Computed values

Calculations on Sr2ZnAsP (Cmc21) with r²SCAN+rVV10 yield an effective mass of electrons along the crystallographic c axis of 0.20 m₀, a me*[100] of 0.22 m₀ and an electron effective mass along b of 0.31 m₀.

With DFT (r2SCAN), we obtain for SrGaOsO6 (#149) an in-plane (ab) electron effective mass of 2.1 m₀ and an effective mass of electrons along the crystallographic c axis of 17 m₀.

Calculations on Ti2Ru3As2 (#160) with DFT (r2SCAN) yield an in-plane (ab) electron effective mass of 0.97 m₀ and an effective mass of electrons along the crystallographic c axis of 0.57 m₀.

Calculations on CuScOS (#166) with DFT (r2SCAN) yield an in-plane (ab) electron effective mass of 1.0 m₀ and an effective mass of electrons along the crystallographic c axis of 6.6 m₀.

With r²SCAN+rVV10, we obtain for PbSnTe2 (P4/mmm) an in-plane (ab) electron effective mass of 0.15 m₀ and an effective mass of electrons along the crystallographic c axis of 0.20 m₀.

With r²SCAN+rVV10, we obtain for Cs6SnCl8 (#148) an in-plane (ab) electron effective mass of 2.3 m₀ and an effective mass of electrons along the crystallographic c axis of 8.7 m₀.

With DFT (r2SCAN), we obtain for Li8TaNb7O24 (#146) an in-plane (ab) electron effective mass of 3.0 m₀ and an effective mass of electrons along the crystallographic c axis of 1.8 m₀.

Calculations on Tl2HfCl4F2 (C2/m) with r²SCAN+rVV10 yield an electron effective mass along b of 0.80 m₀, a conduction-band effective mass at 16° from the a axis of 2.1 m₀ and an electron m* at 16° relative to the a–b plane normal of 3.3 m₀.

With DFT (r2SCAN), we obtain for Na3ErY2S6 (C2/m) a me*[100] of 0.51 m₀, an electron effective mass along b of 0.51 m₀ and a me* (⊥ ab) of 0.73 m₀.

Calculations on delafossite LaCuO2 (R-3m) with DFT (r2SCAN) yield an in-plane (ab) electron effective mass of 0.68 m₀ and an effective mass of electrons along the crystallographic c axis of 1.2 m₀.

Calculations on MnNbVO6 (#8) with r²SCAN+U yield an electron effective mass along b of 1.5 m₀ and a me*[100] of 12 m₀.

Calculations on Sr3Sc2IrO9 (P-3m1) with DFT (r2SCAN) yield an in-plane (ab) electron effective mass of 1.1 m₀.

Calculations on RbF·2H2O (#26) with r²SCAN+rVV10 yield an effective mass of electrons along the crystallographic c axis of 0.53 m₀, a me*[100] of 0.54 m₀ and an electron effective mass along b of 0.55 m₀.

With r²SCAN+rVV10, we obtain for Cd2TcBr8 (#12) a me*[100] of 9.3 m₀ and an electron effective mass along b of 16 m₀.

Calculations on BaCaNb4O12 (P4/mmm) with DFT (r2SCAN) yield an in-plane (ab) electron effective mass of 0.45 m₀ and an effective mass of electrons along the crystallographic c axis of 0.48 m₀.

With r²SCAN+U, we obtain for double perovskite Ca2FeWO6 an electron effective mass along a direction 13° from [001] of 1.6 m₀, an electron effective mass along b of 2.5 m₀ and an electron mass in a direction 13° away from the perpendicular to the b–c plane of 5.4 m₀.

Calculations on BaLaSi4N7 (#186) with DFT (r2SCAN) yield an in-plane (ab) electron effective mass of 0.43 m₀ and an effective mass of electrons along the crystallographic c axis of 0.54 m₀.

With DFT (r2SCAN), we obtain for MnCr2Se3S (#8) an electron effective mass along a direction 7° from [001] of 0.47 m₀, an electron effective mass along b of 1.8 m₀ and an electron mass in a direction 7° away from the perpendicular to the b–c plane of 5.1 m₀.

With r²SCAN+rVV10, we obtain for C5H6N3NaO7 (#11) an electron effective mass along b of 1.3 m₀, an electron m* at 3° relative to the a–b plane normal of 9.0 m₀ and a conduction-band effective mass at 3° from the a axis of 25 m₀.

Calculations on CuCrTiS4 (#8) with DFT (r2SCAN) yield an electron effective mass along b of 0.46 m₀, an electron mass in a direction 21° away from the perpendicular to the b–c plane of 0.68 m₀ and an electron effective mass along a direction 21° from [001] of 6.9 m₀.

With r²SCAN+rVV10, we obtain for Ba2SiSe4 (P21/c) an electron mass in a direction 4° away from the perpendicular to the b–c plane of 0.74 m₀, an electron effective mass along b of 0.85 m₀ and an electron effective mass along a direction 4° from [001] of 1.6 m₀.

Calculations on Ag2SnTe3 (#36) with r²SCAN+rVV10 yield an effective mass of electrons along the crystallographic c axis of 0.051 m₀, an electron effective mass along b of 0.083 m₀ and a me*[100] of 0.089 m₀.

Calculations on HfNb3O6 (#148) with DFT (r2SCAN) yield an in-plane (ab) electron effective mass of 5.6 m₀ and an effective mass of electrons along the crystallographic c axis of 5.1 m₀.

With r²SCAN+rVV10, we obtain for MgGe2Te3 (#71) an effective mass of electrons along the crystallographic c axis of 0.15 m₀, a me*[100] of 0.23 m₀ and an electron effective mass along b of 0.36 m₀.

Calculations on C17H13BrN4O2S (#2) with r²SCAN+rVV10 yield an electron mass in a direction 8° away from the perpendicular to the b–c plane of 4.5 m₀ and an electron effective mass at 5° from the b axis of 20 m₀.

With DFT (r2SCAN), we obtain for Rb2HgAcF8 (#2) an electron effective mass along a direction 7° from [001] of 14 m₀ and a conduction-band effective mass at 7° from the a axis of 26 m₀.

With DFT (r2SCAN), we obtain for CsAl3P6O20 (#41) an electron effective mass along b of 0.52 m₀, an effective mass of electrons along the crystallographic c axis of 0.53 m₀ and a me*[100] of 0.53 m₀.

With r²SCAN+U+rVV10, we obtain for TlMnAuCl6 (#5) an electron effective mass along a direction 5° from [101] of 1.2 m₀, an electron effective mass along b of 1.9 m₀ and an electron effective mass along a direction 5° from [10−1] of 12 m₀.

With DFT (r2SCAN), we obtain for Pb3V2O8 (P21/c) an electron effective mass along a direction 12° from [001] of 1.8 m₀, an electron effective mass along b of 2.9 m₀ and an electron mass in a direction 12° away from the perpendicular to the b–c plane of 4.8 m₀.

With DFT (r2SCAN), we obtain for Sc2Zr2O7 (#12) an electron mass in a direction 20° away from the perpendicular to the b–c plane of 0.85 m₀, an electron effective mass along a direction 20° from [001] of 1.2 m₀ and an electron effective mass along b of 1.5 m₀.

With DFT (r2SCAN), we obtain for CaZnSbF (#129) an in-plane (ab) electron effective mass of 0.13 m₀ and an effective mass of electrons along the crystallographic c axis of 4.6 m₀.

With DFT (r2SCAN), we obtain for LiPbUS4 (Imma) an electron effective mass along b of 5.6 m₀, an effective mass of electrons along the crystallographic c axis of 9.2 m₀ and a me*[100] of 14 m₀.